[r2SCAN-L] orthorhombic LaY₂C₃O₉F₃ (#38) (remark: doubtful): hole conductivity effective mass (directional harmonic mean) = 2.506 m₀
[MACE-MPA-0 (machine-learned potential)] Ru5Ag3 (Amm2): shear modulus (VRH average) = 38.33 GPa, VRH-averaged elastic modulus E = 104.5 GPa, Poisson's ratio from the Hill-averaged bulk and shear moduli = 0.363, polycrystalline longitudinal sound velocity = 3.990 km s⁻¹, transverse elastic wave velocity in the polycrystal = 1.848 km s⁻¹, Debye temperature derived from elastic moduli = 249.5 K
[HSE12] orthorhombic stannic oxide (#61): computed min. direct gap = 3.619 eV [expt.: SnO2 (P42/mnm): band gap = 3.6 eV (n-type)]
[DFT-LDA] trigonal Si₅C (#156), biaxially strained by -1.6% in the (0001) plane: N(E) within ~0.2 eV of E_F = 0.168 states/eV per atom, strain energy E_s = 5.213 meV per atom, average in-plane stress (σ_xx + σ_yy)/2 (tensile > 0) = -2.880 GPa
[HSE06 hybrid DFT] monoclinic vanadium tetraphosphide (#15): N(E) within ~0.2 eV of E_F = 0.302 states/eV per atom
[PET-OMat-S (machine-learned potential)] VP (I41md), on the lattice of WP (remark: without LO-TO splitting): highest Γ-point phonon frequency = 339 1/cm
[DFT (PBEsol)] rhombohedral In₄AlSb₅ (#160): lowest zone-centre optic mode frequency (negative when imaginary) = 25.15 1/cm, average lattice thermal conductivity at 300 K = 9.697 W/(m K), phonon thermal conductivity perpendicular to the c-axis at 300 K = 10.86 W/(m K), average κ_L at 300 K (isotopically pure) = 9.754 W/(m K)
[optB88-vdW] tetragonal TiZn (#123): product of resistivity and electron mean free path in the ab plane = 6.660 10⁻¹⁶ Ω m², ρ_0 × λ (∥ c) = 14.36 10⁻¹⁶ Ω m²
[r2SCAN meta-GGA] rhombohedral CuGeAsSe (#160): a = 3.949 Å, lattice parameter c = 19.32 Å, density = 5.538 g/cm³, mean nearest-neighbour (NN) spacing = 2.366 Å
[DFT (PBEsol)] trigonal Ga₂Al₂N₃Sb (#156), at 5 GPa: N(E) within ~0.2 eV of E_F = 0.156 states/eV per atom
[SevenNet-0 (machine-learned potential)] Nb11Fe (Immm): formation energy per atom = 0.04 eV/atom
[r2SCAN meta-GGA] monoclinic BaSrCdB₂O₆ (#8): static ε_r = 12.1
[r2SCAN+SOC] Ti3Cu (Fm-3m) (remark: doubtful: the cells may be in different spin or electronic states, so their differences needn't come from the stated change): net magnetic moment μ = 1.15 Bohr magnetons per atom
[DFT-LDA] orthorhombic Ga₂SSe₂ (#44), biaxially strained by +2% in the (001) plane: strain energy E_s = 4.190 meV per atom, average in-plane stress (σ_xx + σ_yy)/2 (tensile > 0) = 1.485 GPa
[r2SCAN+rVV10] monoclinic IrMnTe₄ (#10) (remark: without LO-TO splitting): highest Γ-point phonon frequency = 228 1/cm
[r2SCAN+SOC] Pb3SnSe4 (P4/mmm): formation energy per atom = -0.53 eV/atom
[PET-OMAD-S (machine-learned potential)] tetragonal SnGe₃ (#115): average volume per atom = 25.6 A^3/atom
[PET-OMat-S (machine-learned potential)] rhombohedral Mg₃Cd₂O₅ (#166): average lattice thermal conductivity at 300 K = 6.209 W/(m K), phonon thermal conductivity perpendicular to the c-axis at 300 K = 7.099 W/(m K), c-axis lattice thermal conductivity at 300 K = 4.428 W/(m K), average κ_L at 300 K (isotopically pure) = 6.336 W/(m K)
[HSE06 hybrid DFT] Cu4Zn2Ge2Se5S3 (P1): average volume per atom = 20.9 A^3/atom
[DFT (PBEsol)] Cs2SrMg2S4 (C2/m), +0.8% biaxial strain in the (001) plane: strain energy E_s = 0.713 meV per atom, average in-plane stress (σ_xx + σ_yy)/2 (tensile > 0) = 0.491 GPa
[r2SCAN meta-GGA] orthorhombic TiV₂Mn (#71): computed VBM–CBM gap = 0.00 eV
[PET-OMAD-S (machine-learned potential)] tetragonal Cu₃AsSe₄ (#121), +1.6% [001] uniaxial strain (remark: without LO-TO splitting): highest Γ-point phonon frequency = 224 1/cm
[SOGGA] orthorhombic KAlSeTe (#24): hole conductivity effective mass (directional harmonic mean) = 0.592 m₀
[LDA+SOC] cubic SrLaCuIn (#216): N(E) within ~0.2 eV of E_F = 0.781 states/eV per atom, mean magnitude of the group velocity on the Fermi surface = 3.861 10⁵ m/s